Computed values

Q: What does r²SCAN + spin-orbit coupling give for p-type conduction in Cu4TiTe4 in I-42m, No. 121 (remark: The undoped crystal's own electrons and holes change the coefficient by 10 μV/K or more up to 10¹⁹ per cm³ at 900 K, and the second set's often at heavier doping and lower temperature too. Those values hang on the gap, and on giving electrons and holes the same relaxation time. r2SCAN usually makes a gap too narrow. HSE06 gives these bands a gap of 1.47 eV)?
A: The Seebeck coefficient at 600 K (doping 1e+18 per cm³) is 730 μV/K, the Seebeck coefficient at 600 K (doping 1e+19 per cm³) is 533 μV/K, the Seebeck coefficient at 600 K (doping 1e+20 per cm³) is 338 μV/K and the Seebeck coefficient at 600 K (doping 1e+21 per cm³) is 163 μV/K.

Task: estimate the r²SCAN + spin-orbit coupling result for p-type conduction in calcium chloride in P4_2/mnm, No. 136.
Answer: Seebeck coefficient at 300 K (doping 1e+18 per cm³) 591 μV/K, Seebeck coefficient at 300 K (doping 1e+19 per cm³) 393 μV/K, Seebeck coefficient at 300 K (doping 1e+20 per cm³) 204 μV/K and Seebeck coefficient at 300 K (doping 1e+21 per cm³) 70 μV/K